Simulation summary

Calculations on C14 YOs2 (P63/mmc) (averaged over orientations, single crystal with fully diffuse surfaces) with PBEsol + a Boltzmann size-effect model (remark: not checked against measurements; its bulk resistivity comes from a calculation that missed its lab check; the phonons aren't converged; the lattice has imaginary phonons at 295 K in one or more functionals; the mean free path is too short for Boltzmann transport to be reliable) yield a resistivity of a 5 nm wide square wire at 295 K of 95.2 μΩ-cm, a resistivity of a 10 nm wide square wire at 295 K of 83.9 μΩ-cm, a resistivity of a 20 nm wide square wire at 295 K of 78.6 μΩ-cm and a resistivity of a 50 nm wide square wire at 295 K of 75.5 μΩ-cm.

With r2SCAN + a Boltzmann size-effect model, we obtain for the Ca-Pt-Cd compound Ca2Pt2Cd (Immm) ((100) single crystal, in-plane transport perpendicular to [010], fully diffuse surface scattering (p = 0)) (remark: not checked against measurements; its bulk resistivity comes from a calculation that missed its lab check) a resistivity of a 5 nm wide square wire at 295 K of 49.2 μΩ-cm, a resistivity of a 10 nm wide square wire at 295 K of 31.2 μΩ-cm and a resistivity of a 20 nm wide square wire at 295 K of 22.0 μΩ-cm.

Calculations on the yttrium cobalt germanide YCoGe2 (Cmcm) ((001) single crystal, in-plane transport perpendicular to [100], fully diffuse surface scattering (p = 0)) with r2SCAN + a Boltzmann size-effect model (remark: not checked against measurements; its bulk resistivity comes from a calculation that missed its lab check) yield a resistivity of a 5 nm wide square wire at 295 K of 164 μΩ-cm, a resistivity of a 10 nm wide square wire at 295 K of 108 μΩ-cm and a resistivity of a 20 nm wide square wire at 295 K of 80.7 μΩ-cm.

Calculations on Lu2Au2In (P4/mbm) ((110) top surface, current in that plane and perpendicular to [001], single crystal with fully diffuse surfaces) with RPBE + a Boltzmann size-effect model (remark: not checked against measurements; its bulk resistivity comes from a calculation that missed its lab check; the phonons aren't converged; the lattice has imaginary phonons at 295 K in one or more functionals) yield a resistivity of a 5 nm wide square wire at 295 K of 97.0 μΩ-cm, a resistivity of a 10 nm wide square wire at 295 K of 76.5 μΩ-cm and a resistivity of a 20 nm wide square wire at 295 K of 65.5 μΩ-cm.

Calculations on the W-Pt compound WPt2 (Immm) (no grain boundaries, completely diffuse surface scattering, orientation average) with PBEsol + a Boltzmann size-effect model (remark: not checked against measurements; its bulk resistivity comes from a calculation that missed its lab check) yield a resistivity of a 5 nm wide square wire at 295 K of 44.5 μΩ-cm, a resistivity of a 10 nm wide square wire at 295 K of 31.7 μΩ-cm, a resistivity of a 20 nm wide square wire at 295 K of 25.2 μΩ-cm and a resistivity of a 50 nm wide square wire at 295 K of 21.5 μΩ-cm.